{"formula": "wurtzite GaN", "sg": "P63mc", "case": "N on Ga's site, charge -2, spin 1, about C1 symmetry, nucleus: Ga with 4 N at 1.91 to 1.95 Å, 4.51 Å from the atom with the most spin", "xc": "HSE06 hybrid DFT", "remark": "the state is in doubt; the ground state is unsure", "e²qQ/h for ⁶⁹Ga [MHz]": 8.18, "η": 0.50, "atomic spin population (Voronoi partitioning) [electrons]": 0.003, "N_s↑ − N_s↓ in the atom's PAW sphere [electrons]": 0.001, "site-projected net spin of p character (PAW sphere) [electrons]": 0.002, "N_d↑ − N_d↓ in the atom's PAW sphere [electrons]": 0.001}